Simulation summary

According to HSE06-D3(BJ) on r2SCAN+rVV10 geometries, a single C atom interacting with a perfect free-standing monolayer of 1H-WS2 (remark: r2SCAN+rVV10 missed the one such barrier measured; the top is a crossing of two spin states, not a saddle; a lower state that displaces an atom of the sheet isn't counted; partly strain, at r2SCAN+rVV10's lattice constant) has a barrier to pass through the sheet from its deepest site of 2.09 eV. At the r2SCAN+rVV10 level, one rhenium atom on an unsupported 1T-phase TiS2 monolayer with one sulfur vacancy on the upper side (remark: not checked against measurements) shows a barrier to pass through the sheet from its deepest site of 1.66 eV.